First-principles data

Formula & System & Method & Remark & Bader atomic charge of Ge in the fourth atomic layer from the surface [e] & q$_{Bader}$(Ge), sixth atomic layer [e] \\
\hline
H-passivated GaN(000-1) & neutral Ge atom on Ga's site, H-covered to 0.75 monolayer, 1.05 nm² periodic surface cell & r²SCAN+rVV10 & the polar slab has an unscreened field & 2.04 & 2.05 \\